DFT results

formula & system & functional & remark & solute segregation energy, referenced to a substitutional site in bulk Cu (negative values favour segregation) [eV] \\
\hline
S at the fcc Cu Σ7 (321)[$\bar{1}$11] symmetric tilt GB & Cu-site substitution, d = 1.1 Å from the GB plane, GB area per solute 0.96 nm² & r²SCAN & this method missed its lab check & -0.74 \\
Mg at the Cu/TiN coincidence phase boundary with (111) planes facing each other and Ti-terminated TiN & substitutional at the most loosely packed Cu site, 0.66 nm² per solute, 4:3 supercell matching, rotation 30°, in-plane strain in TiN of -2.4% and -2.4% & r²SCAN & not checked against measurements; an idealized interface, with no sites tried inside the TiN & 0.18 \\
Sn at the coincidence-site interface formed by Cu(111) and wurtzite-type AlN(0001) with Al termination & substituting for Cu 3.2 Å from the interface plane, one solute atom per 0.72 nm², matched at 13:9 surface cells, rotated by 13.9°, AlN strained by -2.2% and -2.2% & r²SCAN & not checked against measurements; an idealized interface, with no sites tried inside the AlN & -0.11 \\